Calculated properties

We ran one-shot HSE06 on r2SCAN+rVV10 orbitals and geometries on an isolated slab with 8 metal-atom layers built from bulk ferroelectric Pca21 ZrO<sub>2</sub> in the (011) orientation (polar c axis, coverage of 3 HCl per 38 Å² on each face) (remark: this method missed its lab check; it may have no barrier to the lower form; some molecules are loosely bound and turn easily; sensitive to the arrangement of H; only metastable; the k-mesh can miss a band edge) and found that its ionisation energy (from the bulk band edge, polarization's positive face) is 8.73 eV and its ionisation energy (from the bulk band edge, polarization's negative face) is 9.89 eV.